Simulation summary

Crystal & System & Method & Remark & Result \\
\hline
amorphous HfO$_2$ with 6.7 F/nm² & etch step *HfF4 + HF(g) → *HfF4-F + H (on 1 O), where F is shared with Hf (HF splitting its H-F bond), at a site where one Hf atom starts bonded to O at 1.96, O at 2.03, O at 2.03, F at 2.16, F at 2.18, F at 2.25, F at 2.43 Å, 1.19 nm² cell & ωB97M-V//r²SCAN+rVV10 & not checked against measurements; one patch of a glass that a learned potential made; one site of one small amorphous model; the surface is metastable, as it has a lower form & pre-reaction adsorption energy, negative for a bound state -1.03 eV \\
a-SiO$_2$ with a free-OH surface coverage of 1.4 groups/nm² & etch step (*O)SiF3 + HF(g) → *OH + SiF4(g) (HF breaking the last Si-O back bond, with a neighbouring group of the surface as the proton's relay; once the site has reacted with 2 HF), at the Si that starts bonded to F at 1.56, F at 1.57, F at 1.58 and O at 1.59 Å, whose 1.59 Å bond breaks, 1.45 nm² cell & r²SCAN+rVV10 & not checked against measurements; one patch of a glass that a learned potential made; one site of one small amorphous model; the surface is metastable, as it has a lower form & pre-reaction adsorption energy (negative = favorable) -0.48 eV; ΔE$_{rxn}$ with reactants and products at infinite separation 0.05 eV; relative energy of the adsorbed product state (separated reactants = 0) -0.53 eV; E$_{des}$ of the gaseous product 0.58 eV \\
hydrogen-terminated silicon (110) with one Si-H bond per top-layer atom & etch step (*Si)(*SiH)SiF2 + H2O2(g) → (*SiH)SiF2(OH) + *Si(OH) (H2O2 breaking the Si-Si back bond; once the site has reacted with 1 HF), 1.25 nm² cell & HSE06-D3(BJ)//r²SCAN+rVV10 & not checked against measurements & pre-reaction adsorption energy (negative = favorable) -0.28 eV; reaction energy from separated reactants to product -5.65 eV \\
β-Si$_3$N$_4$(0001) surface with 6.0 NH$_2$/nm² and 6.0 NH/nm² & reaction Fe(CO)5 → Fe(CO)4* + CO (neutral ligand's displacement), 1.50 nm² cell & rev-vdW-DF2//r²SCAN+rVV10 & not checked against measurements & adsorption energy prior to reaction, negative for binding -0.35 eV; energy of the separated products relative to the separated reactants 0.62 eV; energy of reaction from isolated reactants to isolated products, at the best site identified 0.48 eV; energy change from separated reactants to products still adsorbed on the surface 0.60 eV; energy required to desorb the gaseous product 0.01 eV \\
Ge(100)-(2×1), with one H on each dimer atom & reaction Ge-H* + SiH2Cl2 → Ge-SiH2Cl* + HCl (ligand exchange on a hydrogen-ended surface), 1.28 nm² cell & ωB97M-V//r²SCAN+rVV10 & not checked against measurements & adsorption energy prior to reaction, negative for binding -0.37 eV; energy of the separated products relative to the separated reactants 0.51 eV; energy change from separated reactants to products still adsorbed on the surface 0.24 eV; energy required to desorb the gaseous product 0.27 eV \\
clean α-Al$_2$O$_3$(0001) surface & ligand transfer O* + TiF4 → O-TiF3* + F*, which hands F to a top Al atom (originally bonded to 3 O), 1.37 nm² cell & r²SCAN+rVV10 & not checked against measurements & pre-reaction adsorption energy, negative for a bound state -4.55 eV; reaction energy from the separated reactants to the product -4.54 eV \\
clean Si$_{0.5}$Ge$_{0.5}$(001)-(2×1) strained to Si (−2.0%) & reaction Si2H6(g) → Si2H5* + H* (dissociative adsorption; Si2H5 goes to the Ge atom and H to the Si atom) at the two atoms of one dimer (bare Si and bare Ge), 2.36 nm² cell & HSE06-D3(BJ)//r²SCAN+rVV10 & not checked against measurements; one random arrangement of the alloy & adsorption energy prior to reaction, negative for binding -0.79 eV; reaction energy relative to the separated reactants -2.33 eV \\
amorphous InGaZnO$_4$ with 6.9 × 10¹⁴ OH groups/cm² & reaction O-H* + ZnMe2 → O-ZnMe* + CH4 (first ligand exchange), 1.16 nm² cell & RPBE//r²SCAN+rVV10 & not checked against measurements; one patch of a glass that a learned potential made & adsorption energy prior to reaction (negative values indicate binding) 0.26 eV; reaction energy with reactants and products at infinite separation -0.85 eV; energy of reaction ΔE$_r$ at the most favourable site studied (reactants and products both separated) -1.09 eV; relative energy of the adsorbed product state before desorption (separated reactants = 0) -0.59 eV; ΔE$_{des}$ (gaseous product) -0.26 eV \\
clean AlN(0001)-(2×2) surface with Al adatoms & reaction NH2N(CH3)2(g) → NH2* + N(CH3)2* (dissociative adsorption; NH2 goes to the Al rest atom and N(CH3)2 to the Al adatom) at an adatom and the nearest rest atom (bare Al and bare Al), 1.00 nm² cell & HSE06-D3(BJ)//r²SCAN+rVV10 & not checked against measurements & adsorption energy prior to reaction (negative values indicate binding) -1.87 eV; reaction energy relative to the separated reactants -4.69 eV \\
surface-fluorinated monoclinic ZrO$_2$(-111) (F coverage: 18.0 atoms/nm²) & ligand transfer F* + AlCl(CH3)2 → CH3* + AlFCl(CH3), which hands CH3 to a top Zr atom (originally bonded to 5 F and 3 O; already with 2 CH3 in place of as many F), 1.33 nm² cell & rev-vdW-DF2//r²SCAN+rVV10 & not checked against measurements; the starting surface has a lower form; the surface is metastable, as it has a lower form & pre-reaction adsorption energy, negative for a bound state -1.13 eV \\
hydroxylated β-Ga2O3(010), with 5.8 terminal OH and 5.8 bridging OH per nm² & reaction O-H* + ZnCl2 → O-ZnCl* + HCl (first ligand exchange), 1.37 nm² cell & rev-vdW-DF2//r²SCAN+rVV10 & not checked against measurements & adsorption energy prior to reaction, negative for binding -1.55 eV; energy of reaction from isolated reactants to isolated products, at the best site identified -0.69 eV \\
H-covered 4H-SiC(0001) with one adatom bound to each topmost Si & etch step (*C)3Si• + CH2F2(g) → (*C)3SiF + CH2F(g) (the dangling bond taking F from CH2F2), 0.98 nm² cell & HSE06-D3(BJ)//r²SCAN+rVV10 with a CCSD(T) cluster correction & not checked against measurements; on the hexagonally stacked one of this polytype's two terraces & pre-reaction adsorption energy (negative = favorable) -0.14 eV; ΔE$_{rxn}$ with reactants and products at infinite separation -1.54 eV; relative energy of the adsorbed product state (separated reactants = 0) -1.70 eV; E$_{des}$ of the gaseous product 0.15 eV \\
(0001) surface of LaF$_3$ & ligand transfer F* + CCl4 → Cl* + CFCl3, which hands Cl to a top La atom (originally bonded to 9 F), 1.33 nm² cell & HSE06-D3(BJ)//r²SCAN+rVV10 & not checked against measurements & pre-reaction adsorption energy, negative for a bound state -0.61 eV \\
pristine GaAs(110) surface with +3.0% strain applied in the surface plane & reaction AsH3(g) → AsH2* + H* (dissociative adsorption; AsH2 goes to the Ga atom and H to the As atom) at two bonded surface atoms (bare Ga and bare As), 1.44 nm² cell & HSE06-D3(BJ)//r²SCAN+rVV10 & not checked against measurements & adsorption energy prior to reaction, negative for binding -0.84 eV; reaction energy relative to the separated reactants -0.99 eV \\